Simulation summary

Task: estimate the revPBE result for the (100) surface of Zn3SSe2 (Cmc21) (5.9 Å film).
Answer: electron affinity 2.92 eV

Q: What does DFT (r2SCAN) give for a 2D sheet of 2H-WSSe (P6_3mc) (2L) (remark: doubtful)?
A: The electron affinity is 4.82 eV.

Q: What does DFT (PBEsol) give for InAlPSb(11-20) (R3m) (d_slab = 8.5 Å)?
A: The electron affinity is 4.09 eV.

Task: estimate the rev-vdW-DF2 result for a 2D sheet of HfZrSSe2Te (remark: doubtful).
Answer: electron affinity 4.98 eV

Task: estimate the PBE+U result for the (100) facet of TiO2(B) (d_slab = 11.6 Å).
Answer: electron affinity 4.29 eV
Experiment gives TiO2 (rutile, P42/mnm) an electron affinity of 3.9 eV (approximate).

Task: estimate the r²SCAN+D3(BJ) result for a sheet of Sb2SSeTe (Pm) (3 layers) (remark: doubtful).
Answer: electron affinity 4.36 eV

Task: estimate the DFT (PBEsol) result for CdHgZn2S4(11-20) (P3m1) (d_slab = 5.9 Å).
Answer: electron affinity 4.02 eV

Q: What does hybrid DFT (HSE06) give for InAlN2(110) (I-42d) (d_slab = 5.0 Å)?
A: The electron affinity is 3.95 eV.

Q: What does HSE06@PBE give for a sheet of Sn3SSe5 (R3) (2 layers) (remark: doubtful)?
A: The electron affinity is 5.14 eV.

Task: estimate the DFT-LDA result for the (010) surface of HfSnO4 (Cmmm) (10.2 Å film).
Answer: electron affinity 6.08 eV

Task: estimate the HSE06@PBE result for a 2D sheet of GeBiSbTeSe3 (remark: doubtful).
Answer: electron affinity 4.58 eV

Q: What does DFT (PBE) give for the (11-20) surface of KTlBr2 (P-3m1) (9.0 Å film)?
A: The electron affinity is 2.26 eV.

Task: estimate the HSEsol result for the (11-20) surface of Si2GeSn (P3m1) (4.1 Å film, hydrogen-capped).
Answer: electron affinity 2.74 eV

Q: What does WC give for GaCl2(001) (Pnna) (d_slab = 4.7 Å)?
A: The electron affinity is 2.50 eV.

Task: estimate the DFT-LDA result for the (010) surface of thenardite (Na2SO4) (Fddd) (11.9 Å film).
Answer: electron affinity 2.22 eV

Task: estimate the DFT (PBE) result for 2H-CuInO2(11-20) (d_slab = 8.4 Å).
Answer: electron affinity 4.40 eV